First-principles data

Calculations on cyclo[CH(O)CH2CH2CHCHCH2CH2CH]* on Ru(0001) with rev-vdW-DF2 yield a shortest interfacial O–Ru bond, adsorbate O to surface Ru of 1.97 Å, a shortest interfacial C–Ru bond, adsorbate C to surface Ru of 2.18 Å, a shortest interfacial H–Ru bond, adsorbate H to surface Ru of 1.80 Å, an adsorbate O–C bond length of 1.41 Å, a max. C-C bond length (adsorbate) of 1.54 Å and a r_max(C–H), adsorbate-internal bonds of 1.20 Å.